Simulation summary

With vdW-DF2, we obtain for a (10-10)-oriented surface of IrAlF6 (R-3) (4.3 Å film) an electron affinity of 6.71 eV.